Compound  System  Theory  Remark  Result
(0001) face of beta-Si3N4 carrying 6.0 NH2 sites and 6.0 NH sites per nm²  band of the antisymmetric Si-N stretch of NH2 bonded to two Si (one mode per cell) at the reacting site after the step N-H* + MoCl5 → N-MoCl4* + HCl, 1.5 nm² surface cell  rev-vdW-DF2  not checked against measurements; other bonds also changed, which the equation doesn't show; the product may have lower forms; less sure, as it couples to atoms that were held  surface-normal component of the infrared intensity per cell 1.7 km/mol
amorphous InGaO_x (In/Ga = 1/1)  Ga atom (bonded to 5 O; 3.54 Å from the defect) at an O vacancy (charge 0; the missing O was bonded to 3 Ga; nearest metals Ga at 1.5 Å, Ga at 1.6 Å, Ga at 2.4 Å, In at 3.4 Å and Ga at 3.4 Å)  r²SCAN  not checked against measurements; a learned potential made the glass; with the core hole its sign may differ  initial-state gallium 1s core-electron binding energy minus its mean value in the film without defects -0.10 eV; Ga 1s binding energy shift in the initial-state approximation, relative to the same atom without the defect 0.14 eV
gaseous RhH(Me-amd)F(CO)2  Me-amd: N,N'-dimethylacetamidinate  ωB97X-D3(BJ)  a species has a lower, rearranged form  μ_tot 2.74 D
the reaction AlCpI* → AlI* + (Cp)* on Al-terminated NiAl(100)  -  optB88-vdW//rev-vdW-DF2  the same calculation in rev-vdW-DF2 missed its lab check; an adsorbate's ring lies on the surface, and has nearly left its metal; the barrier may be far too high, as the path may not begin at the reactant's lowest pose; further bonds break past the saddle  activation energy from the adsorbed reactant 0.54 eV
HfO2 in the tetragonal P42/nmc structure with Sc replacing 12.5% of the cations, charge-balanced by vacancies on 3.12% of the O sites  in-plane cell vectors of the polar phase's (111) plane scaled by +2% biaxial strain, own orientation of lowest energy, one special quasi-random Hf28Sc4O62 cell  HSE06 on r2SCAN+rVV10 geometries  the same calculation in r2SCAN+rVV10 missed its lab check; the tetragonal cell is distorted, and is tetragonal only on average  energy relative to the polar orthorhombic Pca2_1 film -4.1 meV per formula unit
(010)-oriented 180° domain boundary in polar orthorhombic Hf0.929Y0.036Nb0.036O2, space group Pca2_1  tetragonal pattern in antiphase across the wall, in-register polar layers, local Pbca (space group 61) arrangement, 168-site random-alloy model, one configuration only  HSE06 on r2SCAN+rVV10 geometries  not checked against measurements  domain wall energy per unit area -29 mJ/m²
zircon-type HfSiO4  P(Si)-P(Si), charge +1, spin 1/2, about C1 symmetry, nucleus: O with 1 P at 1.68 Å and 2 Hf at 2.13 to 2.15 Å, 1.68 Å from the atom with the most spin  r2SCAN on HSE06 geometries  this charge is never the stable one; in a test radical the isotropic part was over 25% off the all-electron value  isotropic ¹⁷O hyperfine constant A_iso -155 MHz; uniaxial hyperfine constant b of the oxygen-17 nucleus (A∥ = a + 2b) -26.9 MHz
amorphous TiSi2O6  one He atom, at one cell's bottleneck, in a ring of 2 Ti, 4 Si and 6 O atoms, centred 2 Å from the nearest atom of the undisturbed glass, closest contact He to O 2.32 Å, at the transition state  r2SCAN+rVV10  a learned potential made the glass  highest harmonic frequency from the guest-only partial Hessian 460 1/cm; 2nd highest guest harmonic frequency in the frozen-host approximation 210 1/cm
hydrolytic cleavage of the zinc–sulfur bond of the ZnS model compound Zn(OH)(H2O)2-SH by H3O⁺ in aqueous acid  3 additional explicit water molecules, 1 M etchant, hydrolysis  PBE0-D3(BJ)/SMD//B3LYP-D4  this method missed its lab check; includes the metal's uptake of water; the metal may hold too few waters  relative Gibbs energy of the pre-reactive complex (25 °C, separated reactants as zero) -47.8 kJ/mol; activation free energy ΔG‡ for breaking the Zn-S bond at 25 °C (referenced to infinitely separated reactants) 17.8 kJ/mol; Gibbs energy ΔG of the post-reactive complex relative to the reactants at infinite separation (25 °C) -0.8 kJ/mol
amorphous In-Ga-Zn oxide (In:Ga:Zn = 1:1:2)  O atom (neighbours Ga at 1.88 Å (which has 4 O), Zn at 1.99 Å (4 O), Zn at 2.01 Å (4 O), Zn at 2.02 Å (4 O); 2.99 Å from the defect) at an O vacancy holding one H (charge +1; as H on metal; the missing O was bonded to 2 Ga and 1 Zn; nearest metals Ga at 1.8 Å, Zn at 2.2 Å, Ga at 2.9 Å, Zn at 3.1 Å and Zn at 3.2 Å)  LAK ΔSCF on r2SCAN geometries  not checked against measurements; a learned potential made the glass; includes a lasting rearrangement of the glass; without the cell's charged background, about 0.2 eV higher per unit of positive charge  ΔBE(O 1s) relative to the O mean in the defect-free film 1.16 eV
gas-phase reaction MoCl5 + Si(NH2)(OSiH3)3 → Mo(NH2)Cl4 + SiCl(OSiH3)3  second reactant: a molecular model of an amino group on oxide; surface modeled: silicon oxynitride  ωB97X-D3(BJ)  -  ΔS_r(T = 298 K, P = 1 bar) -9.7 J/(mol K)
cleavage of the Si–N bond in the silicon nitride model cluster Si(OH)3-NHSi(OH)3 by aqueous HF2⁻ in the presence of NH4⁺  associative reaction path, 1 M etchant as a preformed complex, 3 added explicit waters  ωB97M-V/SMD//B3LYP-D4  this method missed its lab check; ωB97M-V's Si-N barriers are far below those from measured etch rates  ΔG‡(25 °C, largest rise from reactants or any earlier minimum) 48.7 kJ/mol; log10 of the pseudo-first-order Eyring rate constant per bond in s⁻¹ at 25 °C and 1 mol/L preassociated etchant 4.3